First-principles data

At the PBEsol on HSE06 geometries level, the Mg<sub>C</sub>–H<sub>i</sub> center in cubic diamond (C) (charge q = +1, electron spin 1, symmetry ≈ C_3v) (remark: such values missed their lab check; not corrected for spin contamination) shows a D<sub>SS</sub> of 1645 MHz and an absolute value of the rhombic ZFS parameter E (spin-spin part) of 0.00 MHz.

According to HSE06, the Mg<sub>Si</sub>–Sc<sub>Si</sub> center in 4H-SiC (4H structure, defect charge -1, electron spin 1, one hexagonal and one quasicubic Si lattice site, roughly C1 symmetry) (remark: such values missed their lab check; the ground state is unsure; not corrected for spin contamination; values under 150 MHz may be the supercell's) has a D<sub>SS</sub> of -1859 MHz and an absolute value of the rhombic ZFS parameter E (spin-spin part) of 88 MHz.

According to HSE06, the S<sub>P</sub>–V<sub>Ga</sub> center in 3C-GaP (charge q = 0, electron spin 1, symmetry ≈ C_3v) (remark: such values missed their lab check; not corrected for spin contamination) has a D<sub>SS</sub> of 873 MHz and an absolute value of the rhombic ZFS parameter E (spin-spin part) of 0.00 MHz.

At the HSE06 level, the Te<sub>Si</sub>–V<sub>Si</sub> center in Si-I (charge q = 0, electron spin 1, symmetry ≈ C_3v) (remark: such values missed their lab check; the ground state is unsure; not corrected for spin contamination) shows a D<sub>SS</sub> of 645 MHz and an absolute value of the rhombic ZFS parameter E (spin-spin part) of 0.00 MHz.

According to PBEsol on HSE06 geometries, the N<sub>O</sub>–N<sub>O</sub> center in cubic Y<sub>2</sub>O<sub>3</sub> (q = +2, S = 1, approximate C2 symmetry) (remark: such values missed their lab check; not corrected for spin contamination; values under 150 MHz may be the supercell's) has a D<sub>SS</sub> of 17131 MHz and an absolute value of the rhombic ZFS parameter E (spin-spin part) of 101 MHz.